Simulation summary

| formula | system | functional | remark | result |
|---|---|---|---|---|
| Cu (fcc) sigma-3 (111)[11̄0] symmetric tilt grain boundary containing Pt | substituting for Cu on the boundary plane, one solute atom per 0.66 nm² | r²SCAN | this method missed its lab check | E_seg relative to a substitutional site in bulk Cu (negative if bound) 0.02 eV |
| P at the Cu/SiO₂ coincidence phase boundary, (111) plane of Cu against the O-terminated (0001) plane of α-quartz SiO₂ | one solute per 0.66 nm² of interface, lattice-matched at 4:1 surface cells with a 0° twist, mismatch strain of 2.8% and 2.8% taken up by SiO₂ | r²SCAN | not checked against measurements; an idealized interface, with no sites tried inside the SiO2 | ΔE_seg for the most stable segregation site, bulk Cu substitutional reference (negative = attractive) -0.99 eV |
| Cl segregant at the N-terminated Cu(111)/WC-type TaN(0001) coincidence interface | one solute per 0.66 nm² of interface, lattice-matched at 4:3 surface cells with a 30° twist, mismatch strain of -0.6% and -0.6% taken up by TaN | RPBE | not checked against measurements; an idealized interface, with no sites tried inside the TaN | ΔE_seg for the most stable segregation site, bulk Cu substitutional reference (negative = attractive) -0.42 eV |
| Si at the Cu(111)/β-Si₃N₄(0001) coincidence interface | one solute per 0.50 nm² of interface, lattice-matched at 9:1 surface cells with a 0° twist, mismatch strain of -0.3% and -0.3% taken up by Si₃N₄ | GGA-PBEsol | not checked against measurements; an idealized interface, with no sites tried inside the Si3N4 | ΔE_seg for the most stable segregation site, bulk Cu substitutional reference (negative = attractive) -0.25 eV |
| interfacial Pd in the coincidence cell of Cu(111) on Ta-terminated trigonal Ta₂N(0001) | one solute per 0.72 nm² of interface, lattice-matched at 13:9 surface cells with a 13.9° twist, mismatch strain of -1.2% and -1.2% taken up by Ta₂N | r²SCAN | not checked against measurements; an idealized interface, with no sites tried inside the Ta2N | ΔE_seg for the most stable segregation site, bulk Cu substitutional reference (negative = attractive) -0.08 eV |
| Sn at the coincidence boundary between Cu (111) and hexagonal wurtzite AlN (0001̄) terminated by N | substituting on the most open Cu site, one solute atom per 0.72 nm², matched at 13:9 surface cells, rotated by 13.9°, AlN strained by -2.2% and -2.2% | r²SCAN | not checked against measurements; an idealized interface, with no sites tried inside the AlN | E_seg relative to a substitutional site in bulk Cu (negative if bound) -0.79 eV |
| Mn at the Cu(111)/C-terminated 3C-SiC(1̄1̄1̄) coincidence interface | one solute per 0.72 nm² of interface, lattice-matched at 13:9 surface cells with a 13.9° twist, mismatch strain of -1.4% and -1.4% taken up by SiC | r²SCAN | not checked against measurements; an idealized interface, with no sites tried inside the SiC | ΔE_seg for the most stable segregation site, bulk Cu substitutional reference (negative = attractive) -0.72 eV |
| Si at the coincidence interface of Cu(111) with Ru(0001) | substituting on the most compressed Cu site, one solute atom per 0.72 nm², matched at 13:12 surface cells, rotated by 16.1°, Ru strained by -2.7% and -2.7% | r²SCAN | not checked against measurements; an idealized interface, with no sites tried inside the Ru | E_seg relative to a substitutional site in bulk Cu (negative if bound) 0.00 eV |